Simulation summary

PET-OMAD-S (machine-learned potential) predicts that CGe₃ (P-4m2) (remark: without LO-TO splitting) has a top zone-centre optical mode of 566 cm-1.